compound & system & functional & remark & log₁₀ of the net reaction rate per surface site (s⁻¹) at 150 °C, side reactions ignored & log₁₀ of the net reaction rate per surface site (s⁻¹) at 250 °C, side reactions ignored & log₁₀ of the net reaction rate per surface site (s⁻¹) at 350 °C, side reactions ignored \\
\hline
a-SiO2 with a surface OH coverage of 4.1 per nm² & reaction O-H* + NiCp2 → O-Ni(C5H5)* + CpH (NiCp2 = bis(cyclopentadienyl)nickel) at a full inhibitor layer of (dimethylamino)trimethylsilane (bound by SiMe3(NMe2) + H* → SiC3H9* + C2H7N; 2.8 per nm²), less one molecule per cell,, 1.45 nm² supercell, gas pressure 10 Pa & transition-state theory on rev-vdW-DF2//r2SCAN+rVV10 & not checked against measurements; one patch of a glass that a learned potential made; the slab has a lower form; with estimated vibrations & -9.3 & -7.6 & -6.4 \\